Relaxed structures from a DFT study of C on In's site at the In core of the 30° Shockley partial in InP (F-43m)

They can include metastable forms and reference structures, such as a clean host or a free molecule. Learned potentials proposed many of the starting structures, and made any amorphous part.

The defect in the dipole's cell (CIn287P288, charge -1), relaxed in r2SCAN:
576
Lattice="22.3452 -20.4671 0.9988 21.172 20.4671 -0.9253 0 0 16.707" pbc="T T T"
P 13.005 9.8 -0.411
In 15.433 10.645 -0.281
In 29.911 10.631 -0.335
P 15.467 13.202 -0.263
P 17.891 6.391 -0.227
P 25.134 6.376 -0.184
In 20.311 7.231 -0.188
In 27.541 7.222 -0.236
P 20.282 9.786 -0.21
P 27.509 9.779 -0.249
In 22.695 10.633 -0.201
P 22.699 13.19 -0.169
In 17.891 14.048 -0.183
In 25.104 14.04 -0.2
P 22.802 2.966 -0.101
In 25.209 3.82 -0.12
P 17.971 16.6 -0.096
P 25.133 16.596 -0.122
In 20.387 17.472 -0.071
In 15.86 0.441 0.035
In 22.942 0.412 0.029
P 13.523 -0.484 0.138
P 27.92 -0.409 0.067
In 13.552 -3.042 0.292
In 28.044 -2.961 0.262
P 30.547 -7.19 0.391
P 33.035 -3.687 0.358
In 11.18 -6.58 0.485
In 32.963 -6.254 0.479
P 11.23 -4.061 0.492
P 8.74 -7.292 0.621
In 6.35 -3.006 0.735
In 35.489 -2.771 0.784
P 6.394 -0.44 0.869
In 4.059 0.475 0.985
P 42.97 -0.438 1.086
P 35.415 -0.259 1.112
In 40.565 0.411 1.146
P 4.408 3.01 1.236
In 6.858 3.843 1.298
P 6.923 6.4 1.416
In 35.767 3.6 1.52
P 9.977 -0.642 1.629
P 35.912 6.243 1.573
In 9.36 7.224 1.613
P 11.891 2.923 1.715
In 31.146 7.268 1.713
P 31.13 9.819 1.734
In 11.798 10.699 1.656
In 14.301 3.831 1.844
P 14.242 6.388 1.761
P 28.749 6.4 1.849
P 16.652 9.793 1.819
In 26.31 10.631 1.845
In 28.796 3.841 1.933
P 21.52 6.378 1.909
In 16.667 7.236 1.852
In 23.932 7.225 1.905
P 23.901 9.782 1.886
In 19.074 10.638 1.878
P 19.094 13.194 1.909
P 26.306 13.187 1.874
In 21.507 14.05 1.929
P 33.31 2.678 2.008
P 19.177 2.975 1.957
P 26.402 2.972 1.976
In 21.59 3.822 1.976
P 21.571 16.607 2.015
In 23.979 17.474 1.993
P 24.174 -0.443 2.112
In 12.245 0.41 2.141
In 19.349 0.425 2.137
In 26.576 0.418 2.077
In 21.935 -16.618 2.239
P 16.947 -0.431 2.185
P 31.612 -0.003 2.21
P 19.538 -17.492 2.285
P 22.012 -14.056 2.33
In 24.425 -13.193 2.335
In 21.992 -6.403 2.337
P 21.933 -3.844 2.264
In 17.105 -2.987 2.298
In 24.351 -2.994 2.272
In 17.127 -13.286 2.399
P 17.18 -10.706 2.426
P 24.465 -10.629 2.368
In 19.586 -9.828 2.373
In 26.887 -9.76 2.413
P 19.579 -7.263 2.356
P 26.911 -7.192 2.384
In 14.755 -6.418 2.446
P 14.712 -3.857 2.407
P 29.376 -3.693 2.362
In 31.845 -2.669 2.385
In 29.339 -6.276 2.454
In 9.967 -3.109 2.475
P 31.731 -10.667 2.557
In 12.377 -9.84 2.566
P 12.36 -7.285 2.608
P 34.167 -7.197 2.587
In 7.537 -6.442 2.718
C 32.838 1.14 2.747
In 36.595 -6.354 2.8
P 7.564 -3.888 2.772
In 7.827 0.433 2.798
P 36.653 -3.8 2.872
In 39.096 -2.993 2.989
P 2.975 -0.433 3.094
In 36.853 0.349 3.133
In 0.582 0.439 3.149
P 39.295 -0.443 3.183
P 8.136 2.935 3.37
P 37.101 2.915 3.576
In 34.785 7.239 3.643
In 10.593 3.734 3.741
P 10.585 6.319 3.723
P 32.336 6.559 3.825
In 13.001 7.227 3.831
P 13.006 9.8 3.766
In 29.93 10.645 3.838
In 32.287 4.042 3.888
In 27.548 7.246 3.938
P 27.52 9.801 3.928
In 15.429 10.659 3.892
P 15.452 13.222 3.903
P 15.524 2.97 3.97
P 29.953 3.019 4.037
In 17.951 3.819 4.03
P 17.886 6.377 3.952
P 25.144 6.382 3.993
In 20.306 7.225 3.992
P 20.287 9.783 3.968
In 22.701 10.636 3.978
P 22.718 13.196 4.007
In 17.878 14.057 3.994
In 25.127 14.055 3.977
P 22.801 2.97 4.075
In 25.203 3.824 4.058
P 17.945 16.612 4.084
P 25.196 16.617 4.052
In 20.363 17.474 4.107
P 27.658 -0.457 4.228
P 20.583 -0.44 4.211
In 15.662 0.424 4.237
In 22.98 0.419 4.196
In 30.007 0.44 4.151
P 23.133 -17.47 4.326
In 25.55 -16.605 4.332
In 20.725 -2.993 4.346
In 18.296 -16.645 4.37
P 25.63 -14.046 4.428
In 20.783 -13.216 4.419
In 23.227 -9.799 4.45
P 23.216 -7.241 4.431
In 18.38 -6.404 4.446
P 18.322 -3.847 4.379
P 25.581 -3.841 4.376
In 28.009 -2.989 4.405
P 13.223 -0.439 4.367
P 18.38 -14.08 4.467
In 28.053 -13.193 4.495
P 20.812 -10.654 4.457
P 28.096 -10.63 4.512
In 16.002 -9.817 4.517
P 15.979 -7.261 4.515
In 25.638 -6.394 4.455
P 33.007 -3.715 4.533
In 13.48 -2.993 4.474
P 13.605 -10.678 4.618
In 30.521 -9.767 4.62
P 30.541 -7.193 4.561
In 32.962 -6.289 4.647
In 11.12 -6.372 4.67
P 11.064 -3.777 4.685
P 8.737 -7.265 4.797
In 6.44 -2.999 4.904
In 33.442 0.795 4.882
In 35.441 -2.936 4.973
P 6.742 -0.438 4.992
In 4.295 0.432 5.127
P 35.66 -0.398 5.285
P 42.847 -0.432 5.264
In 40.437 0.429 5.31
P 4.448 2.988 5.402
In 6.884 3.825 5.456
In 35.948 3.899 5.647
P 6.933 6.389 5.577
P 35.975 6.448 5.738
In 9.363 7.222 5.779
In 11.797 10.692 5.834
P 11.842 2.888 5.922
P 33.553 3.142 5.884
P 14.229 6.366 5.943
In 31.132 7.304 5.941
P 31.126 9.847 5.931
In 14.273 3.8 6.032
P 28.738 6.423 6.035
In 16.656 7.226 6.025
P 16.648 9.787 5.986
In 26.311 10.625 6.027
P 19.185 2.974 6.133
In 28.758 3.87 6.089
P 21.524 6.376 6.086
In 23.936 7.223 6.082
P 23.903 9.779 6.064
In 19.071 10.634 6.05
P 19.096 13.192 6.074
P 26.302 13.18 6.059
In 21.51 14.051 6.097
In 23.986 17.483 6.147
P 31.458 -0.343 6.15
P 26.379 2.977 6.166
In 21.597 3.821 6.157
P 21.578 16.61 6.174
P 16.97 -0.44 6.283
P 24.129 -0.445 6.322
In 19.366 0.423 6.274
In 26.514 0.424 6.317
In 21.91 -16.618 6.415
P 21.933 -3.839 6.449
P 19.504 -17.483 6.454
P 21.994 -14.058 6.503
In 24.407 -13.196 6.512
P 24.447 -10.637 6.543
P 19.587 -7.239 6.54
In 22 -6.395 6.518
P 14.714 -3.865 6.533
P 29.271 -3.795 6.529
In 17.106 -2.994 6.454
In 24.349 -2.993 6.451
In 31.696 -2.869 6.542
In 17.204 -13.197 6.568
P 17.205 -10.64 6.607
In 19.612 -9.797 6.552
In 26.87 -9.786 6.593
P 26.874 -7.225 6.558
In 14.763 -6.423 6.602
In 29.3 -6.356 6.633
In 12.108 0.403 6.564
P 31.73 -10.669 6.727
In 12.381 -9.844 6.701
P 12.366 -7.29 6.697
P 34.164 -7.203 6.768
In 7.534 -6.458 6.909
In 9.935 -3.108 6.915
In 36.592 -6.367 6.987
P 7.536 -3.908 6.994
P 36.641 -3.806 7.082
In 39.079 -2.975 7.172
P 2.995 -0.42 7.173
In 0.591 0.439 7.247
In 7.688 0.449 7.225
P 39.213 -0.417 7.388
In 36.787 0.47 7.453
P 8.093 2.97 7.572
P 9.938 -0.633 7.74
P 37.072 3.01 7.742
In 34.761 7.269 7.844
In 10.562 3.753 7.937
P 10.574 6.332 7.902
P 13.005 9.799 7.943
In 32.358 3.886 7.996
P 32.352 6.446 7.99
In 12.996 7.228 8.008
In 29.912 10.641 8.036
P 15.553 2.975 8.144
P 17.893 6.391 8.126
In 27.541 7.235 8.134
P 20.285 9.785 8.142
P 27.511 9.789 8.115
In 15.433 10.648 8.065
P 15.464 13.209 8.075
In 30.195 0.468 8.212
P 29.982 3.014 8.155
In 17.966 3.839 8.203
P 25.136 6.38 8.179
In 20.313 7.23 8.167
In 22.699 10.632 8.154
P 22.703 13.189 8.183
In 25.109 14.04 8.155
In 17.889 14.056 8.16
P 17.965 16.613 8.241
P 25.137 16.596 8.229
P 22.797 2.968 8.264
In 25.2 3.824 8.255
In 20.386 17.479 8.275
P 20.53 -0.435 8.405
P 27.794 -0.423 8.365
In 15.866 0.441 8.392
In 22.934 0.414 8.401
P 23.136 -17.473 8.485
In 25.556 -16.611 8.488
In 20.709 -2.987 8.525
P 13.527 -0.483 8.495
In 18.309 -16.63 8.557
P 18.387 -14.065 8.647
P 25.629 -14.053 8.592
In 20.792 -13.21 8.602
P 20.819 -10.649 8.636
In 23.231 -9.797 8.632
P 23.22 -7.239 8.611
In 18.368 -6.395 8.626
In 25.64 -6.389 8.635
P 18.3 -3.836 8.56
P 25.583 -3.832 8.555
In 13.556 -3.041 8.647
In 28.005 -2.97 8.589
In 28.057 -13.214 8.662
P 28.092 -10.649 8.687
In 15.988 -9.804 8.702
P 15.959 -7.244 8.699
P 30.532 -7.217 8.741
P 32.969 -3.722 8.707
P 13.577 -10.638 8.804
In 30.519 -9.789 8.799
In 11.186 -6.58 8.84
In 32.951 -6.3 8.826
P 11.234 -4.06 8.847
P 8.743 -7.284 8.983
In 6.356 -3.01 9.09
In 35.413 -2.909 9.17
P 6.397 -0.444 9.218
In 4.062 0.472 9.328
P 42.927 -0.428 9.414
In 40.514 0.426 9.449
P 35.598 -0.375 9.563
P 4.41 3.007 9.586
In 6.859 3.84 9.651
P 6.92 6.396 9.77
In 35.917 3.876 9.87
P 35.967 6.43 9.917
P 9.978 -0.644 9.985
In 9.358 7.217 9.966
In 11.794 10.688 10.012
P 11.89 2.923 10.07
P 33.512 3.125 10.094
P 14.241 6.387 10.115
In 31.154 7.267 10.095
P 31.137 9.817 10.104
In 14.3 3.83 10.198
P 28.762 6.387 10.207
In 16.665 7.237 10.202
P 16.651 9.794 10.165
P 23.903 9.785 10.244
In 19.072 10.639 10.226
In 26.311 10.636 10.209
P 26.307 13.191 10.233
P 19.177 2.975 10.316
P 26.427 2.973 10.336
In 21.589 3.823 10.341
In 28.831 3.824 10.279
P 21.521 6.379 10.267
In 23.934 7.227 10.268
P 19.093 13.196 10.251
In 21.506 14.052 10.276
In 23.981 17.475 10.341
P 31.256 -0.44 10.352
P 21.573 16.61 10.357
P 16.952 -0.429 10.545
P 24.187 -0.438 10.48
In 12.245 0.41 10.496
In 19.355 0.425 10.504
In 26.592 0.418 10.455
P 19.515 -17.484 10.627
In 21.922 -16.622 10.585
P 21.935 -3.836 10.619
In 24.351 -2.99 10.629
P 22.001 -14.062 10.682
In 17.197 -13.203 10.749
In 24.415 -13.209 10.689
P 24.445 -10.649 10.722
In 19.61 -9.798 10.727
P 19.588 -7.24 10.711
P 26.86 -7.242 10.737
In 22 -6.392 10.692
P 29.237 -3.83 10.711
In 17.109 -2.985 10.655
In 31.66 -2.939 10.746
In 33.513 0.648 10.709
P 17.203 -10.645 10.779
In 26.866 -9.801 10.767
In 14.759 -6.414 10.803
In 29.283 -6.386 10.812
P 14.715 -3.854 10.763
In 9.97 -3.112 10.831
P 31.727 -10.676 10.911
In 12.382 -9.837 10.93
P 34.162 -7.206 10.944
P 12.364 -7.282 10.966
In 7.542 -6.446 11.084
P 7.566 -3.891 11.132
In 36.6 -6.39 11.158
P 36.661 -3.836 11.231
In 7.825 0.432 11.151
In 39.106 -3.005 11.34
P 2.972 -0.431 11.432
P 39.375 -0.459 11.543
In 0.577 0.44 11.473
In 36.982 0.372 11.634
P 8.134 2.934 11.724
P 37.091 2.952 11.919
In 34.783 7.24 12.039
In 10.59 3.733 12.096
P 10.582 6.318 12.079
P 13.003 9.797 12.121
In 32.393 3.961 12.24
P 32.352 6.492 12.191
In 12.998 7.225 12.185
In 15.43 10.647 12.245
In 29.942 10.62 12.219
P 15.521 2.969 12.325
P 17.882 6.379 12.304
In 20.301 7.228 12.345
In 27.561 7.24 12.295
P 20.282 9.786 12.319
P 27.525 9.795 12.286
In 22.696 10.641 12.33
P 15.457 13.206 12.262
In 17.883 14.043 12.343
In 25.122 14.059 12.331
P 22.814 2.969 12.432
P 30.036 2.968 12.355
In 17.947 3.821 12.385
In 25.218 3.819 12.416
P 25.154 6.379 12.35
P 22.713 13.201 12.358
P 17.96 16.595 12.426
P 25.192 16.622 12.405
In 30.144 0.389 12.509
In 20.372 17.469 12.456
P 20.606 -0.434 12.576
P 27.75 -0.448 12.583
In 15.659 0.423 12.592
In 23.01 0.418 12.575
P 23.129 -17.471 12.668
In 18.308 -16.638 12.735
In 25.547 -16.608 12.68
P 18.327 -3.843 12.736
P 25.574 -3.841 12.736
In 20.731 -2.989 12.706
P 13.22 -0.442 12.723
P 18.385 -14.072 12.824
P 25.626 -14.051 12.782
In 20.791 -13.214 12.779
P 20.813 -10.651 12.814
In 23.227 -9.799 12.808
P 23.212 -7.241 12.789
In 18.384 -6.4 12.805
In 25.633 -6.396 12.817
In 13.48 -2.996 12.83
In 27.999 -2.992 12.784
In 28.05 -13.201 12.85
P 28.092 -10.639 12.868
In 16.004 -9.814 12.884
P 15.981 -7.258 12.874
P 30.538 -7.212 12.919
P 32.994 -3.714 12.89
P 13.607 -10.677 12.985
In 30.52 -9.782 12.98
In 11.121 -6.38 13.032
In 32.959 -6.294 13.008
P 11.064 -3.784 13.042
P 8.742 -7.284 13.162
In 6.436 -2.997 13.257
In 35.476 -2.968 13.342
P 6.735 -0.435 13.344
In 4.286 0.434 13.475
In 33.639 0.625 13.514
P 42.903 -0.441 13.61
In 40.514 0.43 13.67
P 35.9 -0.487 13.779
P 4.444 2.989 13.754
In 6.881 3.825 13.81
P 6.932 6.389 13.934
In 35.966 3.84 14.068
P 35.977 6.402 14.113
In 9.362 7.223 14.137
In 11.795 10.698 14.188
P 11.839 2.888 14.277
P 33.571 3.061 14.304
P 14.226 6.365 14.297
In 31.174 7.211 14.336
P 16.646 9.784 14.344
P 31.142 9.775 14.301
In 14.27 3.8 14.386
In 28.806 3.842 14.407
P 21.521 6.379 14.436
P 28.756 6.396 14.38
In 16.653 7.225 14.379
In 23.934 7.224 14.43
P 23.898 9.781 14.415
In 19.068 10.633 14.405
In 26.307 10.624 14.378
P 19.094 13.19 14.431
P 26.298 13.18 14.41
P 19.184 2.975 14.484
P 26.417 2.966 14.51
In 21.596 3.823 14.507
In 21.506 14.051 14.452
P 21.576 16.608 14.53
In 23.983 17.484 14.503
P 16.969 -0.442 14.636
P 31.499 -0.366 14.586
In 19.364 0.423 14.626
P 24.208 -0.434 14.689
In 26.624 0.416 14.695
P 19.517 -17.482 14.808
In 21.919 -16.616 14.764
P 21.942 -3.834 14.808
In 17.104 -2.997 14.81
In 24.36 -2.987 14.817
P 21.996 -14.057 14.863
In 17.199 -13.214 14.933
In 24.409 -13.195 14.868
P 24.448 -10.636 14.9
In 19.61 -9.801 14.91
In 26.871 -9.784 14.948
P 19.589 -7.242 14.898
P 26.875 -7.225 14.915
In 22.002 -6.392 14.877
P 14.713 -3.872 14.889
P 29.278 -3.799 14.89
In 31.714 -2.895 14.944
In 12.103 0.402 14.917
P 17.204 -10.653 14.968
In 14.76 -6.431 14.962
In 29.301 -6.358 14.989
P 31.729 -10.669 15.09
In 12.38 -9.863 15.073
P 12.364 -7.306 15.058
P 34.163 -7.199 15.128
In 7.53 -6.456 15.26
P 7.531 -3.907 15.347
In 9.93 -3.108 15.268
In 36.6 -6.386 15.353
P 36.669 -3.842 15.446
In 39.107 -3.005 15.523
P 3.006 -0.421 15.532
In 0.606 0.44 15.613
In 7.681 0.45 15.579
P 39.386 -0.465 15.757
P 8.09 2.97 15.927
In 36.978 0.344 15.958
P 9.932 -0.632 16.092
P 37.124 2.923 16.115
In 34.763 7.208 16.234
In 10.559 3.753 16.292
P 10.574 6.332 16.257
P 32.382 6.301 16.4
In 12.995 7.229 16.362
P 15.552 2.975 16.496
P 29.951 3.025 16.518
In 32.391 3.694 16.496
In 17.964 3.839 16.554
P 20.536 -0.437 16.749
In 30.345 0.516 16.7
P 23.139 -17.47 16.84
In 25.558 -16.607 16.843
In 18.316 -16.645 16.926
P 25.634 -14.048 16.947
P 18.297 -3.844 16.914
P 25.612 -3.817 16.915
In 20.706 -2.991 16.879
P 18.385 -14.081 17.011
In 20.786 -13.213 16.964
In 28.061 -13.204 17.018
P 20.821 -10.651 16.993
P 28.1 -10.637 17.042
In 23.234 -9.792 16.989
P 23.231 -7.232 16.967
In 18.361 -6.405 16.983
In 25.653 -6.375 16.997
In 15.978 -9.83 17.064
P 15.955 -7.265 17.056
P 13.574 -10.688 17.166
In 30.523 -9.765 17.159
